Q: What does r2SCAN+rVV10 give for a surface Ir atom (bonded to H and 9 Ir; level with the adsorbate-free surface's top heavy atom; one of 2 alike) beside reacted SiHMe3 (split into C3H9Si (on Ir) and H (on Ir)) on uncovered (111) face of iridium (adsorbate coverage of 0.98 per nm²) (remark: other products may be lower)?
A: The d(Ir–H) is 1.91 Å, the shortest Ir-Ir bond distance is 2.67 Å and the maximum bond distance r_max(Ir–Ir) is 2.81 Å.